Calculated properties

compound; case; functional; remark; net atomic charge on the attacked Sn (Bader) [e]; partial charge (Bader) on the leaving O [e]; Bader charge of the molecule-derived Br [e]; Bader charge q(H) of the transferred atom [e]
a-SnO2; reaction Sn-O + HBr → Sn-Br + H-O of one molecule with one Sn-O bond, in the reaction product formed at one typical 2.06 Å bond, where the attacked Sn had 5 O ligands and the departing O bound 3 Sn at 119° and 131° to that bond; r²SCAN+rVV10; "a learned potential made the glass; other bonds change too; the molecule falls apart with no barrier"; 2.49; -1.33; -0.51; 0.65